Simulation summary

TaNb2Cr2Mo in Cmmm, +2.4% biaxial strain in the (010) plane by GGA-PBEsol -> lowest zone-center optical phonon frequency (negative if imaginary) 55.76 cm⁻¹
Cu3S2 in #155 by r²SCAN -> atomic volume 15.1 A^3/atom
Al2O6Zn3 in #160, keeping the Zn3Ga2O6 lattice by r²SCAN -> computed band-gap energy 2.16 eV
Pt4Se7S in P3m1 by rVV10 -> atomic volume 21.5 A^3/atom